First-principles data

[HSE] LaAuCuGa [R3m]: formation energy = -0.54 eV/atom
[HSE] Ba3Hf2ZrO9 [Cmmm]: formation energy = -3.45 eV/atom
[LAK] TaCu2Al [P4/mmm]: formation energy = -0.02 eV/atom
[GGA-PBEsol] Ba2CaO3 [C2/c]: formation energy = -2.62 eV/atom
[r2SCAN+rVV10+SOC] ZrNb2Se4Te2 [P3m1]: formation energy = -0.96 eV/atom
[r²SCAN] Rb2LuInI6 [Fm-3m]: formation energy = -1.52 eV/atom
[optB86b-vdW] Cd2Mg2SeTe3 [R3m]: formation energy = -0.69 eV/atom
[HSE] Y2ZrCu3 [P-3m1]: formation energy = -0.13 eV/atom
[GGA-PBEsol] WNi2Al3 [P4/mmm]: formation energy = -0.42 eV/atom
[PET-MAD-S 1.6 (machine-learned potential)] Ac4N2TeSeI2 [Cm]: formation energy = -1.80 eV/atom
[r2SCAN+rVV10] Ga3AlP2Sb2 [P3m1] (remark: doubtful: it includes the strain energy of another functional's geometry): formation energy = -0.30 eV/atom
[PET-MAD-S 1.6 (machine-learned potential)] KN3 (potassium azide) [R-3m]: formation energy = -0.23 eV/atom [experiment: KN3 (I4/mcm): formation enthalpy -1.4 kJ/mol (298 K)]
[r²SCAN] MnIrBr6 [R-3]: formation energy = -0.72 eV/atom
[PET-OMat-S (machine-learned potential)] Mo4Cu3Pt [Cmm2]: formation energy = 0.09 eV/atom
[SevenNet-l3i5 (machine-learned potential)] Hf2Ru [P4/mmm]: formation energy = -0.52 eV/atom
[MS2] Na2MgZnAs2 [P-4m2]: formation energy = -0.56 eV/atom
[GGA-PBEsol] Mg4Mn4SiGe3 [I4mm]: formation energy = -0.22 eV/atom
[HSE] Mg4Rh3Ir [R-3m]: formation energy = -0.54 eV/atom
[GAM] YCd2PO6 [R-3] (remark: doubtful: it includes the strain energy of another functional's geometry): formation energy = -1.69 eV/atom
[HSE] CsNaTe [P-6m2]: formation energy = -1.07 eV/atom
[DFT-LDA] SiGeO4 [Cm] (remark: doubtful: it includes the strain energy of another functional's geometry): formation energy = -2.45 eV/atom
[r²SCAN] CaAgZn2 [R3m]: formation energy = -0.21 eV/atom
[MACE-MPA-0 (machine-learned potential)] Ni3PtN [Pm-3m]: formation energy = 0.00 eV/atom
[DFT-LDA] delafossite ScCuO2 [R-3m]: formation energy = -2.64 eV/atom